Simulation summary

amorphous InGaZnO₄ generated with a cooling rate of 3 K/ps, In atom (neighbours O at 2.04, 2.11, 2.16 and 2.24 Å; H at 1.78 Å; nearest metal In at 3.09 Å; 1.78 Å from the defect) at interstitial H (charge -1; as H on metal; nearest metals In at 1.8 Å, Ga at 1.9 Å, Ga at 2.5 Å, Ga at 2.8 Å and In at 3.8 Å); r2SCAN ΔSCF (remark: not checked against measurements; a learned potential made the glass; usually not the lowest form at this charge; includes a lasting rearrangement of the glass; without the cell's charged background, about 0.2 eV higher per unit of positive charge); XPS chemical shift ΔE_b of the In 3d level relative to its mean in the defect-free film: -0.14 eV